{"compound": "reaction of the F⁻ anion with SiF3–OSiH3 (model compound for SiO2) that cleaves the Si–O linkage in water", "system": "4 extra explicit H2O, [etchant] = 1 M, associative pathway", "method": "ωB97M-V/C-PCM//B3LYP-D4", "remark": "this method missed its lab check", "Gibbs free energy change from the separated reactants to the product complex at 25 °C [kJ mol⁻¹]": -29.6}
{"compound": "Si–N bond-breaking reaction between H3PO4 and Si(NH2)2-NH in the Si3N4 model ring Si(NH2)2NH(SiH2NH)3 under aqueous conditions", "system": "3 extra explicit H2O, [etchant] = 1 M, associative pathway", "method": "r2SCAN-D4/SMD//B3LYP-D4", "remark": "this method missed its lab check", "Gibbs free energy change from the separated reactants to the product complex at 25 °C [kJ mol⁻¹]": -103.9}
{"compound": "the aqueous cleavage of the Mo-O bond of MoO2(OH)-OMoO2OH (a cluster model of MoO3) by HF2⁻", "system": "3 further explicit waters, etchant at 1 mol/L, a path on which the metal first binds the new group", "method": "ωB97M-V/C-PCM//B3LYP-D4", "remark": "this method missed its lab check; includes the metal's uptake of water; the metal may hold too few waters; forms with a further bridge, which can be much lower, were left out", "Gibbs free energy change from the separated reactants to the product complex at 25 °C [kJ mol⁻¹]": -66.8}
{"compound": "the aqueous cleavage of the Si-H bond of SiH(NH2)2-H (a cluster model of hydrogen-rich nitride or polysilazane) by OH⁻", "system": "3 further explicit waters, etchant at 1 mol/L, associative path", "method": "DLPNO-CCSD(T)/CBS//B3LYP-D4 plus ωB97M-V/SMD solvation", "remark": "this method missed its lab check", "Gibbs free energy change from the separated reactants to the product complex at 25 °C [kJ mol⁻¹]": -74.3}
{"compound": "Si-N bond-breaking reaction in wet etching of silicon nitride by aqueous H3PO4 plus H3O⁺ (cluster model Si(NH2)(OH)2-N(SiH3)2)", "system": "extra explicit H2O: 3, etchant: 1 mol/L, preassociated, mechanism: associative", "method": "r2SCAN-D4/SMD//B3LYP-D4", "remark": "this method missed its lab check", "Gibbs free energy change from the separated reactants to the product complex at 25 °C [kJ mol⁻¹]": -33.4}
{"compound": "reaction of the F⁻ anion with Si(OSiH3)3–OH (model compound for SiO2) that cleaves the Si–O linkage in water", "system": "3 extra explicit H2O, [etchant] = 1 M, associative pathway", "method": "DLPNO-CCSD(T)/CBS//B3LYP-D4 plus ωB97M-V/SMD solvation", "remark": "this method missed its lab check", "Gibbs free energy change from the separated reactants to the product complex at 25 °C [kJ mol⁻¹]": 88.8}
{"compound": "aqueous reaction of water with the Al2O3 model cluster AlF2(H2O)-OAl(OH)2(H2O) that breaks the Al–O bond", "system": "microsolvated by 3 additional waters, hydrolysis in pure water", "method": "ωB97M-V/SMD//B3LYP-D4", "remark": "this method missed its lab check; includes the metal's uptake of water; the metal may hold too few waters; forms with a further bridge, which can be much lower, were left out", "Gibbs free energy change from the separated reactants to the product complex at 25 °C [kJ mol⁻¹]": -28.0}
{"compound": "the aqueous cleavage of the Si-N bond of Si(OSiH3)3-NHSiH3 (a cluster model of silicon oxynitride) by HF2⁻ with NH4⁺", "system": "3 further explicit waters, etchant at 1 mol/L, its parts already together, associative path", "method": "ωB97M-V/SMD//B3LYP-D4", "remark": "this method missed its lab check", "Gibbs free energy change from the separated reactants to the product complex at 25 °C [kJ mol⁻¹]": -28.8}
{"compound": "the aqueous cleavage of the Al-O bond of Al(OH)F(H2O)-OAl(OH)2(H2O) (a cluster model of Al2O3) by HF2⁻", "system": "3 further explicit waters, etchant at 1 mol/L, a path on which the metal first binds the new group", "method": "ωB97M-V/SMD//B3LYP-D4", "remark": "this method missed its lab check; includes the metal's uptake of water; the metal may hold too few waters; forms with a further bridge, which can be much lower, were left out", "Gibbs free energy change from the separated reactants to the product complex at 25 °C [kJ mol⁻¹]": -80.4}